Compound; Symmetry; System; Theory; Result
Ag2InAlSe4; I-4; Si substituting for Al, 1 in 4; PBEsol; "a-axis lattice constant 5.984 Å; unit-cell edge length c 11.52 Å; ⟨d⟩ from the doped site to its 4 NNs 2.359 Å; atomic volume change ΔΩ/Ω0 0.463 %"
beta-bismuth(I) iodide; C2/m, #12; Te_I center (site 1 of 2), 1 out of 12; PBE+D3(BJ); "a-axis lattice constant 14.39 Å; unit cell dimension b 4.357 Å; unit-cell edge length c 10.58 Å; ⟨d⟩ from the doped site to its 2 NNs 2.959 Å; atomic volume change ΔΩ/Ω0 -1.645 %"
PdNiGeSi; Pmn21; Al substituting for Si, 1 in 8; PBE; "a-axis lattice constant 3.455 Å; unit cell dimension b 5.557 Å; unit-cell edge length c 6.047 Å; ⟨d⟩ from the doped site to its 8 NNs 2.596 Å; atomic volume change ΔΩ/Ω0 0.311 %"
MgZn3O4; Pm; N substituting for O (site 3 of 4), 25% N; PBEsol; "a-axis lattice constant 5.256 Å; unit cell dimension b 3.179 Å; unit-cell edge length c 5.680 Å; ⟨d⟩ from the doped site to its 4 NNs 1.979 Å; atomic volume change ΔΩ/Ω0 0.051 %"